Calculated properties

formula  case  method  remark  gallium-71 quadrupolar coupling C_Q [MHz]
amorphous InGaZnO4 of low density (4.75 g/cm³)  Ga atom (bonded to 4 O at 1.80 to 1.89 Å), defect-free, quenched sample 6  HSE06 on r2SCAN geometries  such values missed their lab check; a learned potential made the glass  -22.2
amorphous Ga2O3  Ga atom (bonded to 4 O at 1.81 to 1.90 Å) (the lower in coupling of 2 such), defect-free, quenched sample 1  HSE06 on r2SCAN geometries  such values missed their lab check; a learned potential made the glass  -23.3